Simulation summary

[PBEsol] CaMgW2S8 in I-4: directional harmonic mean hole mass ⟨1/m_h*⟩⁻¹ = 0.961 mₑ
[PBEsol] ordered In0.6Ga0.4P in R3m, -1.5% isotropic strain within the (0001) plane: directional harmonic mean hole mass ⟨1/m_h*⟩⁻¹ = 0.166 mₑ, E_strained − E_unstrained = 5.183 meV/atom, average of the two in-plane principal stresses (tension taken as positive) = -2.368 GPa
[r²SCAN] ordered Hf0.5Zr0.5O2 in Pc, -1% isotropic strain within the (100) plane (remark: doubtful): directional harmonic mean hole mass ⟨1/m_h*⟩⁻¹ = 2.748 mₑ
[optB88-vdW] cotunnite-type SrH2 in Pnma: directional harmonic mean hole mass ⟨1/m_h*⟩⁻¹ = 3.495 mₑ
[PBEsol] YScTa2O8 in P2, +1.6% (001) biaxial strain, out-of-plane dimension fixed (remark: doubtful): directional harmonic mean hole mass ⟨1/m_h*⟩⁻¹ = 2.422 mₑ
[r2SCAN+D3(BJ)] Ga4SeS3, sheet, +1.6% uniaxial strain in its plane, at right angles to a shortest lattice vector (remark: doubtful): directional harmonic mean hole mass ⟨1/m_h*⟩⁻¹ = 2.563 mₑ
[PBEsol] Cs2SiF6 in Fm-3m, lattice parameters set to Tl2SiF6 values (remark: doubtful): directional harmonic mean hole mass ⟨1/m_h*⟩⁻¹ = 6.019 mₑ
[PBEsol] YGaN2 in P-4m2: directional harmonic mean hole mass ⟨1/m_h*⟩⁻¹ = 1.373 mₑ
[LAK] BaO2 in Pnma, at 3 GPa (remark: doubtful): directional harmonic mean hole mass ⟨1/m_h*⟩⁻¹ = 2.488 mₑ
[GLLB-SC] AlIn2Ga3N6 in Cm, uniaxial strain ε = +0.5% along [100]: directional harmonic mean hole mass ⟨1/m_h*⟩⁻¹ = 0.450 mₑ
[PBEsol] In2GaAlO6 in R3: directional harmonic mean hole mass ⟨1/m_h*⟩⁻¹ = 1.674 mₑ, Hill shear modulus = 86.70 GPa, Young's modulus (Voigt–Reuss–Hill average) = 223.9 GPa, elastic constant C11 = 348.1 GPa, elastic constant C12 = 157.2 GPa
[PBE] MgCdZnS3 in P3m1: directional harmonic mean hole mass ⟨1/m_h*⟩⁻¹ = 0.465 mₑ, Hill shear modulus = 21.26 GPa, Young's modulus (Voigt–Reuss–Hill average) = 56.87 GPa, elastic constant C11 = 90.89 GPa, elastic constant C12 = 42.02 GPa